First-principles data

formula	case	method	aluminum–arsenic distance for the 4 closest arsenic neighbors [angstrom]	k_stretch(Al–As) for the 4 nearest As atoms [eV/Å²]
zinc blende boron arsenide	substitutional aluminum impurity at the boron site, zero net charge	r2SCAN	2.30	12.1